Formula  Space group  System  Theory  Remark  Result
wurtzite AlN  P63mc  Ga on Al's site next to Zn on Al's site, charge +1, spin 1, about Cs symmetry, nucleus: Al with 4 N at 1.87 to 1.91 Å, 1.91 Å from the atom with the most spin, mean of 2 alike  r²SCAN on HSE06 geometries  -  e²qQ/h of ²⁷Al 4.20 MHz; Voronoi spin population of the atom -0.002 electrons
CuAl2  I4/mcm  C-F pair (interstitial C and interstitial F), θ phase structure, 96-site supercell  PBEsol on rescaled r²SCAN geometries  not checked against measurements; the interaction reaches far, so further shells and periodic images may matter  maximum binding energy among the configurations examined (attraction positive) 0.223 eV
baddeleyite-type HfO2  -  fluorine–sulfur complex (F_i–S_O), charge 0, spin 1/2, on the O site with 3 Hf at a mean 2.08 Å, about C1 symmetry, nucleus: O with 3 Hf at 2.11 to 2.14 Å and 1 S at 2.24 Å, 2.24 Å from the atom with the most spin  DD-PBE0 on HSE06 geometries  this charge is never the stable one  ¹⁷O Fermi contact term -88.3 MHz; axial component of the ¹⁷O hyperfine tensor, (A∥ − A_iso)/2 -42.2 MHz; nuclear quadrupole coupling constant of ¹⁷O -2.88 MHz; Voronoi spin population of the atom 0.251 electrons
As_Ga substitutional defect near the HfO2/GaAs(110) interface  -  4.9 Å into the GaAs from interface 2, the lower (110) face of GaAs against HfO2, at a site bonded to 4 As  HSE06  one site in one model; shallow levels aren't counted  thermodynamically stable charge state for EF at the GaAs valence band maximum 2 e; thermodynamically stable charge state at EF = E_CBM in GaAs -2 e
amorphous ternary oxide containing indium and zinc in a mole ratio of 1 to 5  -  O atom (bonded to 4 Zn; 3.62 Å from the defect) at interstitial H (charge -1; as a hydroxyl; nearest metals Zn at 2.4 Å, Zn at 2.4 Å, Zn at 2.7 Å, Zn at 2.7 Å and Zn at 3.0 Å)  r²SCAN  such values missed their lab check; a learned potential made the glass; it may ionize in a larger cell; metals trap two of the electrons, and in HSE06 such forms are almost never as stable as charge +1; includes a lasting rearrangement of the glass  electric quadrupole coupling constant C_Q of the O-17 nucleus -1.56 MHz; quadrupolar asymmetry parameter ηQ 0.84
a 6-layer stack of BN in Ab Bc Ca Ab Ca Ab stacking  -  sites lettered from the bottom, anions in capitals  optB86b-vdW  not checked against measurements  vdW gap d_vdW between layers 1 and 2 from the bottom (atomic plane to atomic plane) 3.258 Å; vdW gap d_vdW between layers 2 and 3 from the bottom (atomic plane to atomic plane) 3.250 Å; vdW gap d_vdW between layers 3 and 4 from the bottom (atomic plane to atomic plane) 3.249 Å; vdW gap d_vdW between layers 4 and 5 from the bottom (atomic plane to atomic plane) 3.247 Å; vdW gap d_vdW between layers 5 and 6 from the bottom (atomic plane to atomic plane) 3.255 Å
CHC(C)CHCHC* → CHCCHCHC* + C* on Al-terminated Ni2Al3(10-11)  -  -  RPBE//rev-vdW-DF2  not checked against measurements  ΔE_rxn (species adsorbed separately) -0.64 eV
3C-SiC  F-43m, no. 216  silicon-site copper, 3C polytype, charge 0, spin 3/2, about Td symmetry, nucleus: Si with 4 C at 1.88 to 1.89 Å, 5.34 Å from the atom with the most spin, mean of 12 alike  HSE06  the isotropic part lacks core polarization  eigenvalue of A(²⁹Si) closest to zero 0.43 MHz; median-magnitude eigenvalue of A(²⁹Si) 0.57 MHz; ²⁹Si principal hyperfine coupling constant of largest magnitude 0.64 MHz
a-In2O3  -  O atom (of a hydroxyl; neighbours In at 2.20 Å (which has 6 O), In at 2.26 Å (3 O), In at 2.44 Å (6 O); H at 0.973 Å; 0.97 Å from the defect) at interstitial H (charge -1; as a hydroxyl; nearest metals In at 2.6 Å, In at 2.7 Å, In at 2.8 Å, In at 3.5 Å and In at 3.6 Å)  HSE06 ΔSCF on r²SCAN geometries  a learned potential made the glass; the structure isn't a minimum in HSE06; it may ionize in a larger cell; metals trap two of the electrons, and in HSE06 such forms are almost never as stable as charge +1; includes a lasting rearrangement of the glass; without the cell's charged background, about 0.2 eV higher per unit of positive charge  ΔBE(O 1s) relative to the O mean in the defect-free film 1.91 eV
surface reaction CCCH2CHC(O)O(ads) + O(ads) → CCCH2CC(O)O(ads) + OH(ads) on Ir(100)  -  -  RPBE//rev-vdW-DF2  -  ETS − EIS, with the reactants adsorbed separately as the initial state 1.13 eV
amorphous ternary oxide containing indium and zinc in a mole ratio of 1 to 3  -  Zn atom (neighbours O at 1.89, 1.95, 1.97 and 2.00 Å; nearest metal Zn at 2.77 Å), defect-free, quenched sample 5  LAK ΔSCF on r²SCAN geometries  not checked against measurements; a learned potential made the glass  ΔBE(Zn 2p) relative to the Zn mean in the defect-free film -0.06 eV
(0001) GaN capped with Al2SiO5  -  N atom (bonded to 1 Si at 1.89 Å and 3 Ga at 1.95 to 1.98 Å; bonded to the added Si; 1.6 Å into the GaN from the interface at the Ga face (0001) of GaN) at a Ga dangling bond (backed by three N) with Si in place of the Ga (charge 0; 0.7 Å into the GaN from the interface at the Ga face (0001) of GaN) in a stack  r²SCAN ΔSCF on HSE06 geometries  atoms' shifts narrowly missed their lab check; one small model of the interface  N 1s binding energy minus its average over interior sites of the GaN without the defect 0.22 eV
N substituting for O near the a-Al2O3/a-InGa3Zn2O8 interface  -  2.5 Å into the amorphous InGa3Zn2O8 from interface 1, at a site bonded to 2 Ga + 2 Zn  r²SCAN  one site in one model; a metastable level in HSE06; the glass itself may hold the carrier; includes a wider rearrangement of the stack; the same calculation in HSE06 missed its lab check  defect level (+1/0) above EV of a-InGa3Zn2O8 0.89 eV
[WO(OH)3(H2O)2](aq) + C3H4O4 ⇌ [WO(C3H2O4)(OH)(H2O)2](aq) + 2 H2O  -  ligand, in any protonation state: malonate  r²SCAN-D4/SMD//B3LYP-D4 with no outer waters  not checked against measurements, and ωB97M-V/SMD's mean absolute error on binding constants is 9.3 log units  logarithm of the equilibrium constant (log_10 K) at 25 °C 6.1
amorphous In-Ga-Zn oxide (In:Ga:Zn = 2:3:1)  -  H atom (neighbours Zn at 1.67 Å (which has 4 O), Ga at 2.04 Å (4 O), In at 2.17 Å (5 O), In at 2.32 Å (6 O); nearest O at 2.40 and 2.42 Å) at interstitial H (charge -1; as H on metal; nearest metals Zn at 1.7 Å, Ga at 2.0 Å, In at 2.2 Å, In at 2.3 Å and Zn at 2.9 Å)  r²SCAN  such values missed their lab check, which had only other elements; a learned potential made the glass; usually not the lowest form at this charge  C_Q(²H) 0.038 MHz; quadrupolar asymmetry parameter ηQ 0.19
amorphous ternary oxide containing indium and gallium in a mole ratio of 1 to 2  -  O atom (neighbours Ga at 1.84 Å (which has 4 O), Ga at 1.89 Å (4 O), In at 2.35 Å (6 O), In at 2.54 Å (3 O); 3.66 Å from the defect) at an O vacancy holding one H (charge -1; as H on metal; the missing O was bonded to 1 In and 3 Ga; nearest metals Ga at 1.7 Å, Ga at 1.9 Å, Ga at 2.2 Å, In at 2.5 Å and Ga at 3.4 Å)  HSE06 ΔSCF on r²SCAN geometries  not checked against measurements; a learned potential made the glass; it may ionize in a larger cell; metals trap two of the electrons, and in HSE06 such forms are almost never as stable as charge +1; without the cell's charged background, about 0.2 eV higher per unit of positive charge  ΔBE(O 1s) relative to the O mean in the defect-free film -0.21 eV